Calculated properties

Si(111) terminated with one H per outermost Si atom, etch step (*Si)Si(OH)3 + H2O(g) → *SiH + Si(OH)4(g) (H2O breaking the last Si-Si back bond), surface area of 1.15 nm² per cell by ωB97M-V//r2SCAN+rVV10 with a CCSD(T) cluster correction (remark: not checked against measurements; the reference surface relaxed to a lower form) -> adsorption energy before reaction (negative if bound) -0.46 eV, E<sub>rxn</sub>, isolated reactants to isolated products -0.87 eV, reaction energy before product desorption, relative to the separated reactants -1.14 eV, product desorption energy 0.27 eV
α-cristobalite SiO2(101) with 4.9 single silanols per nm², reaction O-SiH2(NEt2)* + NH2 → O-SiH(NEt2)* + NH3 (hydrogen abstraction by a radical; following O-H* + SiH2(NEt2)2 → O-SiH2(NEt2)* + HNEt2; the grafted Si is bonded to one O of the surface), 1.63 nm² cell by r2SCAN+rVV10 (remark: not checked against measurements; no other adsorption site was searched) -> reactant adsorption energy (negative if bound) -0.39 eV
clean GaAs(001)-c(4×4)β, reaction Si2H6(g) → SiH3* + SiH3* (dissociative adsorption) at the two atoms of one dimer (bare As and bare As), the dimer is the middle one of its block, 1.28 nm² cell by r2SCAN+rVV10 (remark: not checked against measurements) -> adsorption energy before reaction (negative if bound) -0.34 eV
Ge(110) surface covered with adsorbed chlorine, reaction SiH2Cl2(g) + Cl* → H* + SiHCl3(g) (exchange with a surface group; the two bonds swap partners) at a surface Ge atom, A = 1.36 nm² per surface cell by r2SCAN+rVV10 (remark: not checked against measurements; includes the strain of a crowded layer) -> adsorption energy before reaction (negative if bound) -0.33 eV, energy of reaction between isolated reactants and isolated products -0.71 eV, reaction energy ΔE, separated reactants → adsorbed products (before desorption) -1.03 eV, desorption energy of the gaseous product 0.32 eV
H-covered Si(001)-2×1, with one Ge atom just under the site, reaction Si2H6(g) + H* → SiH3* + SiH4(g) (exchange with a surface group; the molecule's Si atom gives one of its own H atoms to the leaving group, and takes the surface's) at a surface Si atom, 2.36 nm² cell by ωB97M-V//r2SCAN+rVV10 (remark: not checked against measurements) -> adsorption energy before reaction (negative if bound) -0.49 eV, energy of reaction between isolated reactants and isolated products -0.33 eV, reaction energy ΔE, separated reactants → adsorbed products (before desorption) -0.52 eV, desorption energy of the gaseous product 0.20 eV
a-Si<sub>3</sub>N<sub>4</sub> (4.3 F nm⁻², 4.3 NH nm⁻²), etch step (*N)3SiF + COF2(g) → (*N)2SiF2 + *N(COF) (COF2 breaking the Si-N back bond), at the Si atom initially bonded to one F (1.58 Å) and three N (1.73, 1.77, 1.80 Å), 1.77 Å bond cleaved, 1.16 nm² surface cell by rev-vdW-DF2//r2SCAN+rVV10 (remark: not checked against measurements; one patch of a glass that a learned potential made; one site of one small amorphous model; the surface is metastable, as it has a lower form) -> reactant adsorption energy (negative if bound) -0.48 eV, reaction energy at the most favourable site found (product relative to separated reactants) -1.22 eV
hydroxylated α-Al2O3(0001), with 5.1 terminal OH and 5.1 bridging OH per nm², etch step *Al + *OH + HF(g) → *Al-F + H2O(g) (HF turning OH into H2O), 1.37 nm² cell by rev-vdW-DF2//r2SCAN+rVV10 (remark: not checked against measurements) -> adsorption energy before reaction (negative if bound) -0.84 eV, E<sub>rxn</sub>, isolated reactants to isolated products -0.50 eV, reaction energy before product desorption, relative to the separated reactants -1.34 eV, product desorption energy 0.84 eV
otherwise H-covered Si0.75Ge0.25(001)-2×1, strained to the lattice of Si (−1.0%), reaction Ge2H6(g) → GeH3* + GeH3* (dissociative adsorption) at the two atoms of one dimer (bare Ge and bare Ge), 2.36 nm² cell by HSE06-D3(BJ)//r2SCAN+rVV10 with a ωB97M-V cluster correction (remark: not checked against measurements; one random arrangement of the alloy) -> adsorption energy before reaction (negative if bound) -0.63 eV
clean GaN(11-20) surface, reaction SiH2Cl2(g) → SiH2Cl* + Cl* (dissociative adsorption; SiH2Cl goes to the N atom and Cl to the Ga atom) at two bonded surface atoms (bare Ga and bare N), in-plane supercell area of 1.14 nm² by HSE06-D3(BJ)//r2SCAN+rVV10 (remark: not checked against measurements) -> reactant adsorption energy (negative if bound) -1.33 eV, product energy relative to the isolated reactants -2.69 eV
bare C54-TiSi2(001), etch step CF4(g) → CF3 (on 1 Si and 1 Ti) + F (on 1 Ti) (CF4 breaking its C-F bond), 1.57 nm² cell by r2SCAN+rVV10 (remark: not checked against measurements; the surface is metastable, as it has a lower form) -> adsorption energy before reaction (negative if bound) -0.31 eV, ΔE<sub>rxn</sub> (separated reactants → product) -2.67 eV
otherwise H-terminated 4H-SiC(0001), reaction SiCl3CH3(g) → SiCl2CH3* + Cl* (dissociative adsorption) at two neighbouring top atoms (bare Si and bare Si), A = 0.98 nm² per surface cell by RPBE//r2SCAN+rVV10 (remark: not checked against measurements; a structure isn't fully relaxed; its electronic state is in doubt) -> adsorption energy before reaction (negative if bound) 0.17 eV
clean (-111) facet of monoclinic HfO<sub>2</sub>, reaction MoO2Cl2 → MoO2Cl* + Cl* (dissociative adsorption), A = 1.31 nm² per surface cell by ωB97M-V//r2SCAN+rVV10 (remark: not checked against measurements) -> adsorption energy before reaction (negative if bound) -3.10 eV, reaction energy ΔE, separated reactants → product -3.01 eV, reaction energy relative to the separated reactants, product at the best site found -3.19 eV
hydroxylated wurtzite ZnO(10-10), with 3.0 terminal OH, 3.0 bridging OH and 3.0 H2O per nm², reaction O-H* + TiCl4 → O-TiCl3* + HCl (first ligand exchange), A = 1.34 nm² per surface cell by RPBE//r2SCAN+rVV10 (remark: not checked against measurements; other bonds change too) -> adsorption energy before reaction (negative if bound) 0.15 eV, energy of reaction between isolated reactants and isolated products 0.21 eV, reaction energy ΔE, separated reactants → adsorbed products (before desorption) 0.31 eV, desorption energy of the gaseous product -0.09 eV